Calculated properties

At the r²SCAN+U+rVV10 level, F8 Sn2 V1 in C2/m, No. 12 shows a VBM offset between the two spin channels of 0.32 eV and a conduction band edge splitting ΔEc between spin channels of 0.72 eV.

At the r²SCAN+rVV10 level, Ag4 Mn3 Te8 in R-3m, No. 166 shows a resistivity × MFP, worst axis of 23.8 ×10⁻¹⁶ Ω m² and a current spin polarisation P of 43 %.

At the r²SCAN shifted to the HSE06 gap level, La1 O6 Pt1 Sb1 in P312, No. 149 shows a direct optical absorption onset E_onset at 1 μm⁻¹ of 4.30 eV, a computed optical absorption onset relative to Eg of 0.14 eV, a direct optical absorption onset E_onset at 10 μm⁻¹ of 4.58 eV, a coefficient of direct absorption for 589 nm light of 0.00 per μm and an ideal solar conversion efficiency of a 0.5 micron thick PV cell without phonon-assisted absorption of 0.0 %.

At the r²SCAN level, Ge1 Mg2 Pt1 in P21/m, No. 11 shows an interband part of Im ε(ω) at a photon energy of 0.5 eV of 59, an interband part of Im ε(ω) at a photon energy of 0.75 eV of 35, an interband part of Im ε(ω) at a photon energy of 1 eV of 23, an interband part of Im ε(ω) at a photon energy of 1.25 eV of 17, an interband part of Im ε(ω) at a photon energy of 1.5 eV of 13 and an interband part of Im ε(ω) at a photon energy of 2 eV of 11.

According to r²SCAN+rVV10, As2 Ge2 Sr1 in R-3m, No. 166 has a density of states at the Fermi level of 0.015 per eV per atom.

According to r²SCAN, Ag1 Al2 Mg1 in Cmcm, No. 63 has a nearest-neighbour bond length d(Ag–Al) of 2.63 angstrom and a nearest-neighbour bond length d(Mg–Ag) of 2.72 angstrom.

At the HSE06 level, Bi1 Fe1 O6 Sc2 in R3, No. 146 shows a maximum absolute local magnetic moment on Fe (atomic-sphere integration) of 4.05 μB and a maximum absolute local magnetic moment on O (atomic-sphere integration) of 0.10 μB.

At the GW (G0W0@r²SCAN) level, Ho2Sn2O7 pyrochlore (remark: 4f levels left out) shows a computed min. direct gap of 5.14 eV, a Z_VBM of 0.78, a quasiparticle renormalization factor Z at the CBM of 0.84, a computed band gap including spin-orbit coupling of 5.12 eV and a computed Eg^dir (with SOC) of 5.12 eV.

According to r²SCAN, Pt3 Y4 Zn1 in Pmm2, No. 25 has a reflectivity (450 nm) of 46 %, a reflectivity (550 nm) of 42 %, a reflectivity (633 nm) of 52 % and a reflectivity (650 nm) of 56 %.

According to r²SCAN+U+rVV10 shifted to the HSE06 gap, RbFeRuCl6 in C2 has a long-wavelength refractive index of 1.91, an optical permittivity ε_opt of 3.64, a refractive index n (λ = 589 nm) of 1.91, an optical birefringence (λ → ∞) of 0.104, a birefringence at a wavelength of 589 nm of 0.026 and a direct optical absorption onset E_onset at 1 μm⁻¹ of 1.14 eV.

At the r²SCAN+rVV10 shifted to the HSE06 gap level, Br6 In1 Rh1 in C2, No. 5 shows a long-wavelength refractive index of 2.19, an optical permittivity ε_opt of 4.79, a refractive index n (λ = 589 nm) of 2.31, an optical birefringence (λ → ∞) of 0.071, a birefringence at a wavelength of 589 nm of 0.090 and an Abbe number (νd) of 11.

According to r²SCAN+rVV10, C20H19NO4S in P1, No. 1 has an occupation n_2p per C atom of 2.7, a centre of gravity of the occupied C 2p states with respect to the top of the valence band of -5.26 eV, an occupation n_1s per H atom of 0.7, a centre of gravity of the occupied H 1s states with respect to the top of the valence band of -5.90 eV, an occupation n_2p per O atom of 4.5 and a centre of gravity of the occupied O 2p states with respect to the top of the valence band of -4.29 eV.

According to r²SCAN, Al6 Au2 Ga1 in Immm, No. 71 has a bulk modulus B of 103 GPa.

According to r²SCAN+rVV10 shifted to the HSE06 gap, Cs2 Ge1 Hg1 Te4 in I-42m, No. 121 has a computed optical absorption onset relative to Eg of 0.61 eV, a direct optical absorption onset E_onset at 10 μm⁻¹ of 2.18 eV, a coefficient of direct absorption for 589 nm light of 7.7 per μm and an ideal solar conversion efficiency of a 0.5 micron thick PV cell without phonon-assisted absorption of 17.3 %.

According to HSE06, C13H10FNO in P-1, No. 2 has a computed band gap Eg of 4.06 eV.

According to r²SCAN, Ba1 O6 Pt2 in P-31m, No. 162 has a mean atoms-in-molecules (AIM) basin volume for Ba of 26.0 Å3, a mean atoms-in-molecules (AIM) basin volume for Pt of 12.1 Å3 and a mean atoms-in-molecules (AIM) basin volume for O of 14.5 Å3.